According to GGA-PBEsol, PdNi6In3Sn2 (P-3m1) has a density of states within about 0.4 eV of the Fermi level of 0.533 states/eV per atom.
According to HSEsol, Zr3As4 (I-43d) has a density of states within about 0.4 eV of the Fermi level of 0.146 states/eV per atom.
According to r²SCAN, Fe3Pt12Al (P4/mmm) (remark: not the ground state) has a density of states within about 0.4 eV of the Fermi level of 0.740 states/eV per atom, a spin polarisation near the Fermi level of -18.96 % and a largest spin moment on one atom of 3.547 μB.
At the SOGGA level, Pd9CuSn2 (P4/mmm) shows a density of states within about 0.4 eV of the Fermi level of 0.829 states/eV per atom.
At the rVV10 level, Nb2W2S7Se (No. 156) shows a density of states within about 0.4 eV of the Fermi level of 0.378 states/eV per atom.
According to DFT-LDA, V2Pt2Se5Te3 (No. 156) (NSP calculation) has a density of states within about 0.4 eV of the Fermi level of 0.696 states/eV per atom.
At the rev-vdW-DF2 level, TiMo2TaTe8 (P-6m2) shows a density of states within about 0.4 eV of the Fermi level of 0.447 states/eV per atom.
According to OFR2, Sc4SiSe2S (No. 47) has a density of states within about 0.4 eV of the Fermi level of 0.418 states/eV per atom.
According to DFT-LDA, Pt7Co4 (P-1) (remark: doubtful: the average over energy may be far from the value at the Fermi level itself, and can even change the other way) has a density of states within about 0.4 eV of the Fermi level of 1.270 states/eV per atom.
At the GGA-PBEsol level, Pb3Fe2O4Cl2 (No. 139) shows a density of states within about 0.4 eV of the Fermi level of 0.405 states/eV per atom, a spin polarisation near the Fermi level of -71.13 % and a largest spin moment on one atom of 2.857 μB.
At the HSE level, MoIrSi (No. 62) shows a density of states within about 0.4 eV of the Fermi level of 0.529 states/eV per atom.
According to r²SCAN, Ni4Cu5Sn3 (No. 156) (with the lattice vectors of Ni4Cu5Al3) has a density of states within about 0.4 eV of the Fermi level of 0.369 states/eV per atom.